Computed values

According to DFT-r2SCAN, Nb2CGe MAX phase (space group P63/mmc) (remark: without LO-TO splitting) has a maximum zone-center phonon frequency (no LO-TO splitting) of 600 cm⁻¹.
According to MACE-MPA-0+D3(BJ) (machine-learned potential), aktashite (Cu6Hg3As4S12) (uniaxial [0001] strain of +3%) has a minimum optical phonon frequency ω_min at the Γ point (imaginary modes negative) of 35.45 cm⁻¹.
At the DFT-PBE level, a free-standing 2D crystal of WMoTe2S2 (in-plane strain: +1.2%, biaxial) shows a work function φ of 4.88 eV.
At the DFT-PBE level, MgY2Te4 (space group P-6m2) (+2% biaxial strain in the (0001) plane) shows an average volume per atom of 42.0 A^3/atom.
According to DFT-PBEsol, ordered Hg0.5Zn0.5Te (space group P63mc) has a Hill-averaged shear modulus GH of 17.02 GPa, a Hill Young's modulus EH of 45.30 GPa, an elastic tensor component C11 of 66.69 GPa, an elastic tensor component C12 of 35.39 GPa, an elastic tensor component C13 of 29.17 GPa and an elastic tensor component C33 of 80.94 GPa.
At the DFT-PBEsol level, a free-standing 2D crystal of GeS2 (in-plane strain: +0.8%, biaxial) shows an ionization energy of 5.66 eV.
According to SevenNet-l3i5 (machine-learned potential), Sc2GaPAs2 (space group P-6m2) has a formation energy of -0.59 eV per atom.
At the PBE+D3(BJ) level, LiZr4N4Cl4 (space group R-3m) ((0001)-plane biaxial strain: +0.75%) shows a cell length a of 3.664 angstrom, a c of 55.85 angstrom, a theoretical density of 4.370 g/cm^3, an average nearest-neighbor distance ⟨dNN⟩ of 2.302 angstrom, a minimum first-shell distance around Zr of 2.058 angstrom and a largest Zr–ligand distance in the first coordination shell of 2.216 angstrom.
According to DFT-PBEsol, a free-standing 2D crystal of ordered W0.5Mo0.5Te2 (in-plane strain: -1%, biaxial) has a work function φ of 4.37 eV.
According to rVV10, IrCo3Si4 (space group R3) (+2% uniaxial strain along [0001], other dimensions held) has an energy relative to the unstrained structure of 5.244 meV/atom and an applied uniaxial stress (σ > 0 for tension) of 6.937 GPa.
According to DFT-PBEsol, AgAlSeS (space group I212121) has a minimum optical phonon frequency ω_min at the Γ point (imaginary modes negative) of 12.37 cm⁻¹.
At the DFT-PBE level, NiLiSe2S2 (space group P2/m) shows a density of states within about 0.2 eV of the Fermi energy of 0.585 states/eV per atom.